formula, symmetry, case, theory, remark, substitution energy [eV]
Co6PtNi2Al3, P-1, "Fe substituting for Ni, 1 in 4", MACE-MPA-0 (machine-learned potential), -, 0.04
NiGaSn, "F4̄3m, no. 216", "Si substituting for Ga (Si_Ga), 1 in every 8 substituted", PBEsol, -, 0.23
NbRh, "P2/m, no. 10", "Hf substituting for Nb (Hf_Nb) (site 1 of 2), 1 in every 12 substituted", BEEF-vdW, doubtful: it includes the strain energy of another functional's geometry, -0.69
CrPd₂Au, "P4/mmm, no. 123", "Mo substituting for Cr (Mo_Cr), 1 in every 8 substituted", r2SCAN, -, 0.63
SrMgIrGe2, I-4m2, "Sb substituting for Ge, 1 in 10", r²SCAN+SOC, doubtful: it includes the strain energy of another functional's geometry, -0.16
zircon-type gadolinium vanadate, -, "Zr substituting for Gd (Zr_Gd), 1 in every 6 substituted", r2SCAN, -, 1.56
L10 VRh, -, "Co substituting for vanadium (Co_V), 1 in every 16 substituted", r2SCAN, "doubtful: the cells may be in different spin or electronic states, so their differences needn't come from the stated change", 0.37
tungsten digermanide, "I4/mmm, no. 139", "Ru substituting for W (Ru_W), 1 in every 9 substituted", revTPSS, doubtful: it includes the strain energy of another functional's geometry, -0.01
Pt₇Ag₅, "Pmm2, no. 25", "Au substituting for Pt (Au_Pt) (site 1 of 5), 1 in every 21 substituted", r2SCAN, -, -0.02
MgIrO₄, "Pnc2, no. 30", "S substituting for O (S_O) (next to 2 Ir and 1 Mg), 1 in every 16 substituted", SevenNet-l3i5 (machine-learned potential), -, 2.05
MgLa₂MnC, "P4/mmm, no. 123", "N substituting for C (N_C), 1 in every 6 substituted", MACE-MPA-0 (machine-learned potential), -, -2.03
BaAg₂Sb₂, "Cmme, no. 67", "La substituting for Ba (La_Ba), 1 in every 6 substituted", rMS-RPBEl, doubtful: it includes the strain energy of another functional's geometry, 0.08
La₉In₃N₂, "P3̄m1, no. 164", "S substituting for N (S_N), 1 in every 4 substituted", r2SCAN, doubtful, -0.36
Zr₂Se, "P6₃/mmc, no. 194", "Te substituting for Se (Te_Se), 1 in every 8 substituted", MS-B86bl, doubtful: it includes the strain energy of another functional's geometry, 1.15
V5Sb4, I4/m, "W substituting for V (12-fold site), 1 in 15", r²SCAN+SOC, -, 0.30
monoclinic sodium hydroxide, -, "Mg substituting for Na (Mg_Na), 1 in every 8 substituted", LDA, doubtful: it includes the strain energy of another functional's geometry, -0.06
BaPtGa₃, "C2/c, no. 15", "Li substituting for Ga (Li_Ga) (5-fold site), 1 in every 18 substituted", HSE06, -, 0.86
Sr₄YSe₅, "I4/m, no. 87", "S substituting for Se (S_Se) (next to 4 Sr and 2 Y), 1 in every 15 substituted", rev-vdW-DF2, -, -0.42
Pt₂Ag, "I4/mmm, no. 139", "Au substituting for Pt (Au_Pt), 1 in every 18 substituted", optPBE-vdW, -, -0.03
RaAgSF, P4/nmm, "Zn substituting for Ag, 1 in 8", optB88-vdW, doubtful: it includes the strain energy of another functional's geometry, 0.43
Ti₂AlSn, "P4/mmm, no. 123", "Mo substituting for Ti (Mo_Ti), 1 in every 16 substituted", PET-OMat-S (machine-learned potential), -, 1.05
VTi₃C₃N, "R3m, no. 160", "P substituting for N (P_N), 1 in every 4 substituted", r2SCAN, -, 3.74
TaRhAl₂, "P4/mmm, no. 123", "Hf substituting for Ta (Hf_Ta), 1 in every 8 substituted", HSE06, -, -0.24
Ca₄Bi₂O, "I4/mmm, no. 139", "As substituting for Bi (As_Bi), 1 in every 10 substituted", PET-OMat-S (machine-learned potential), -, -0.68
Zn₃Ga₂Se₆, "R3, no. 146", "As substituting for Se (As_Se) (site 1 of 4), 1 in every 18 substituted", MACE-MPA-0 (machine-learned potential), -, 1.52
RuAl₂, "I4/mmm, no. 139", "Co substituting for Al (Co_Al), 1 in every 32 substituted", r2SCAN, -, 1.74
Cu₃AsS₄, "P4̄3m, no. 215", "Ge substituting for S (Ge_S), 1 in every 16 substituted", MS-PBEl, doubtful: it includes the strain energy of another functional's geometry, 1.07
Sr₂Pd₄P₃, "I4̄m2, no. 119", "Cl substituting for P (Cl_P) (4-fold site), 1 in every 15 substituted", WC, doubtful: it includes the strain energy of another functional's geometry, 0.07
corundum-type indium(III) sulfide, -, "Co substituting for In (Co_In), 1 in every 12 substituted", r2SCAN, -, 1.65
Na₅MoNO₄, "Cmcm, no. 63", "Ge substituting for N (Ge_N), 1 in every 4 substituted", PBEsol, -, 3.07
Al₄Zr₂C₅, "C2/m, no. 12", "Hg substituting for Al (Hg_Al) (site 1 of 2), 1 in every 12 substituted", SG4, -, 5.10
Rh2NiGa3, P4/mmm, "Sn substituting for Ga (14-fold site), 1 in 12", r²SCAN+rVV10, -, 1.06